Calculated properties

According to HISS, W on Ga's site in β-Ga2O3 (C2/m) (on the Ga site with 6 O neighbours at a mean 2.00 Å, net spin 2 μB at charge +1 and 3 μB at charge 0) (remark: the carrier changes its orbital on the way; such barriers missed their lab check, and real ones can be far lower) has a classical capture barrier from the configuration-coordinate curves (electron capture at charge +1) of 0.02 eV and a Marcus capture barrier (electron capture at charge +1) of 0.02 eV. At the r2SCAN+rVV10 level, wurtzite AlN with Be on 4.17% of the cation sites and Si on 4.17% of the cation sites (stress-free, one quasi-random Al44Be2Si2N48 cell, single domain) (remark: this method missed its lab check) shows a piezoelectric constant d33 of 4.9 pm/V, a piezoelectric constant d31 of -2.0 pm/V, a piezoelectric constant d15 of -2.3 pm/V and a piezoelectric constant d33,f of a clamped film (along c) of 3.79 pm/V. According to B2GP-PLYP-D3(BJ)//ωB97X-D3(BJ), gaseous Zn(dmae)2 (name: bis(2-dimethylaminoethoxo)zinc) (remark: not checked against measurements; the ion is at best metastable) has an anion vertical detachment energy of 0.60 eV. At the r2SCAN+rVV10 level, an orthorhombic (Pca2_1) Hf₀.₅Zr₀.₅O₂(111) ferroelectric capacitor with Ru(0001) electrodes at zero bias (6 cation planes thick, ordered alloy, hcp Ru strained to fit the film, abrupt single-domain model, polarization counted from cubic fluorite, with 1/4 O removed for each outermost cation at its top interface, polarized toward the top interface, planes counted from the interface that the polarization points away from) (remark: not checked against measurements) shows an out-of-plane polar cation-anion offset in cation plane 1 of 0.15 Å, an out-of-plane polar cation-anion offset in cation plane 2 of 0.18 Å, an out-of-plane polar cation-anion offset in cation plane 3 of 0.17 Å, an out-of-plane polar cation-anion offset in cation plane 4 of 0.17 Å, an out-of-plane polar cation-anion offset in cation plane 5 of 0.17 Å and an out-of-plane polar cation-anion offset in cation plane 6 of 0.22 Å. At the r2SCAN+rVV10 level, Ru on Zn's site in ZnTe (F-43m) shows a distance from the Ru atom to its nearest neighbour, Te (charge -1) of 2.63 Å and a displacement of the Ru atom from the lattice site (charge -1) of 0.03 Å. At the ωB97M(2) with measured sublimation enthalpies level, the reaction RuCl4(g) + 2 SiH4(g) → Ru(s) + 2 SiCl2(g) + 4 H2(g) (remark: the same calculation in ωB97M-V missed its lab check) shows a reaction enthalpy at 298 K of -2.68 eV. At the LDA on r2SCAN+rVV10 geometries level, a T-phase (P42/nmc) HfO₂ (101) film with 5 layers of metal ions and vacuum on both sides (indices based on a 3.6 × 3.6 × 5.2 Å unit cell, -3% in-plane biaxial strain, no adsorbates) (remark: not checked against measurements) shows a surface energy (mean of both faces, relative to the equally strained crystal) of 1.20 J/m², an energy relative to the bulk monoclinic (P21/c) phase without strain of 457.0 meV per cation, an energy of the equally strained crystal that it was cut from relative to the bulk monoclinic (P21/c) phase without strain of 143.0 meV per cation and a magnitude of the difference between its faces' vacuum levels of 0.00 eV. According to r2SCAN+rVV10, the reaction [C5H14NSi]* + SiH2I2 → I* + [C5H14NSi]SiH2I* at a full inhibitor layer of (dimethylamino)trimethylsilane (bound by SiMe3(NMe2) → SiC5H14N* + ½ H2; 2.0 per nm²) on bare W(110) slab (surface cell area 1.48 nm²) has a Bader charge of the reacting W atom at the transition state of 0.00 e, a Bader charge of the reacting N atom at the transition state of -1.45 e, a Bader charge of the reacting Si atom at the transition state of 2.06 e and a Bader charge of the reacting I atom at the transition state of -0.46 e. At the r2SCAN+rVV10//rev-vdW-DF2 level, Ni/Si-terminated NiSi(111) with adsorbed CH₂NCCH (remark: the same calculation in rev-vdW-DF2 missed its lab check on binding energies) shows a harmonic free energy of adsorption at 10 Pa (200 °C) of -2.70 eV, a harmonic free energy of adsorption at 10 Pa (300 °C) of -2.38 eV and a harmonic free energy of adsorption at 10 Pa (400 °C) of -2.07 eV. According to LAK on r2SCAN geometries, a Ga atom (bonded to 4 O; 1.94 Å from the defect) at an O vacancy (charge +2; the missing O was bonded to 1 In, 1 Ga and 2 Zn; nearest metals Ga at 1.9 Å, In at 2.4 Å, Zn at 2.4 Å, Zn at 2.9 Å and Zn at 3.0 Å) in a-InGaZnO (In:Ga:Zn = 3:1:2) (remark: such values missed their lab check; a learned potential made the glass; includes a lasting rearrangement of the glass) has a quadrupole coupling C_Q of ⁷¹Ga of 26.6 MHz. At the transition-state theory on r2SCAN+rVV10 level, the reaction [C5H7O2]* + Mo(NMe2)4 → NMe2* + [C5H7O2]Mo(NMe2)3* (Mo(NMe2)4 = tetrakis(dimethylamido)molybdenum) at a full inhibitor layer of acetylacetone (enol) (bound by Hacac → C5H7O2* + ½ H2; 3.4 per nm²), less one molecule per cell, on bare TiN(100) (1.78 nm² cell, gas at 10 Pa) (remark: not checked against measurements; an unconfirmed saddle; other bonds change too; the product can fall back, so it assumes a further step that takes 1 s; with estimated vibrations) shows a log10 of the net rate per site in s⁻¹, ignoring competing reactions (150 °C) of -25.9, a log10 of the net rate per site in s⁻¹, ignoring competing reactions (250 °C) of -22.2 and a log10 of the net rate per site in s⁻¹, ignoring competing reactions (350 °C) of -20.7. At the HSE level, a complex of hafnium on the indium site and a gallium vacancy (Hf(In)–V(Ga)) in IGZO (P2/m) (Ga and Zn ordered in rows, charge -1, spin 1/2, on the In site with 6 O at a mean 2.19 Å, about C1 symmetry, nucleus: O with 2 Zn at 1.96 Å and 1 Ga at 2.17 Å, with the most spin) shows a principal ¹⁷O hyperfine value (smallest in size) of 77.9 MHz, a principal ¹⁷O hyperfine value (middle in size) of 78.2 MHz, a principal ¹⁷O hyperfine value (largest in size) of -309 MHz and a core-polarization part of the isotropic ¹⁷O hyperfine coupling of 111 MHz. According to PBEsol on rescaled r2SCAN geometries, a self-supporting film (orientation (100), thickness 2.87 nm) of nickel disilicide (Fm-3m) (atomic layers: 21, termination: Si on both faces) has a density of states at the Fermi level of 0.301 states/(eV atom). At the HSE06 ΔSCF on r2SCAN+rVV10 geometries level, a Si atom (in C3H9Si; bonded to 3 C, and to O of the surface) of the adsorbed product of the step O-H* + SiMe3(NMe2) → O-SiMe3* + HNMe2 on Ge(100)-(2×1), with one OH and one H on each dimer, and every OH on the same side of the row (coverage 0.78 per nm²) (remark: not checked against measurements; the product may have lower forms) shows a core-level Si 2p3/2 binding-energy shift (relative to Si bonded to N and 3 C in gaseous SiMe3(NMe2)) of -0.71 eV. At the PBEsol on rescaled r2SCAN geometries level, a self-supporting film (orientation (100), thickness 1.29 nm) of nickel monoaluminide (Pm-3m) (9 atomic layers thick, Al-terminated top and bottom, top side covered with 6.1 ordered O adatoms per nm²) (remark: not checked against measurements) shows an adsorption energy per O atom (against ½ O2, negative if bound, without zero-point energy) of -3.81 eV. According to HSE06-D3(BJ)//r2SCAN+rVV10, isopropoxodimethylaluminium adsorbed on a full inhibitor layer of bis(dimethylamino)dimethylsilane (bound by SiMe2(NMe2)2 + H* → SiC4H12N* + C2H7N; 2.1 per nm²) on amorphous SiO₂ with 4.1×10¹⁴ OH/cm² (surface cell area 1.45 nm²) (remark: not checked against measurements; one patch of a glass that a learned potential made; the slab has a lower form) has a molecular adsorption energy (negative if bound) of -1.37 eV. According to B2GP-PLYP-D3(BJ)//ωB97X-D3(BJ), neutral loss of CO on electron ionization of gaseous PtCl₂(CO)₂ (products: PtCl₂(CO)⁺ + CO + 2 e⁻) (remark: not checked against measurements) has a thermochemical threshold energy at 0 K of 11.68 eV. At the PBEsol at r2SCAN's lattice level, a complex of zinc on the aluminum site and hydrogen in an interstitial position (Zn(Al)–Hᵢ) in aluminum nitride (trigonal C_3v center, charge q = 0) shows a bond length H-N (at the defect) of 1.029 Å. According to scalar-relativistic MP2, a free pair of neutral argon and bismuth atoms (lowest electronic state found, relative to the separated-atom limit) (remark: not checked against measurements; lacks spin-orbit coupling, which matters here) has an interaction energy (1 Å apart) of 193.8 eV, an interaction energy (1.1 Å apart) of 132.4 eV, an interaction energy (1.2 Å apart) of 91.65 eV, an interaction energy (1.3 Å apart) of 63.78 eV, an interaction energy (1.4 Å apart) of 44.49 eV and an interaction energy (1.5 Å apart) of 31.09 eV. According to HSE06 at r2SCAN's lattice, a complex of silicon on the yttrium site and an yttrium vacancy (Si(Y)–V(Y)) in cubic yttria (charge -2, C1 symmetry, local vibrational mode: the highest of 4, mainly a stretch of O-Si) (remark: its lab check passed, but had no case like this) has a harmonic wavenumber of 877 cm-1. At the r2SCAN+rVV10//rev-vdW-DF2 level, the ring-to-chain isomerization of adsorbed C6 on Al-terminated Al₃Ti(110) (chain-C6: a chain of bare carbon atoms, ring-C6: a ring of bare carbon atoms) (remark: the same calculation in rev-vdW-DF2 missed its lab check; the surface itself rearranges) shows an activation barrier from the adsorbed reactant of 0.81 eV. According to optB88-vdW//PBE0-D3(BJ), the gas-phase reaction MoO2(acac)2 → MoO2(CH3C(O)CHC(CH2)O) + Hacac (Hacac: acetylacetone (enol), acac: acetylacetonate) (remark: not checked against measurements) has a reaction enthalpy at 298 K of 189.0 kJ/mol. According to HISS, a Si dangling bond (backed by two N and one O) with added H near the interface of Si4O5N2 on Si(001) (z = 1.9 Å into amorphous Si₄O₅N₂, with z = 0 at interface 1) (remark: one site in one model; a lower structure may be missing; not checked against measurements) has a passivation reaction energy (negative if exothermic) exchanging atoms with H2 molecules (Fermi level at mid-gap of Si) of -1.32 eV. According to RPBE ΔSCF on r2SCAN+rVV10 geometries, a surface Ir atom (bonded to 9 Ir, and to F of the adsorbate; 1.2 Å below the adsorbate-free surface's top heavy atom) beside reacted hexafluorobutadiene (split into F (on Ir) and C4F5 (on Ir and O)) on Ir(111) with one fcc-bound O atom per four top-layer Ir atoms (2×2 periodicity) (at a coverage of 0.98/nm²) (remark: its lab check passed, but had no case like this; other products may be lower) has a core-level Ir 4f7/2 binding energy (from the Fermi level, calibrated to one measured line) of 60.78 eV and a core-level Ir 4f7/2 binding-energy shift (relative to the substrate's own line) of -0.02 eV.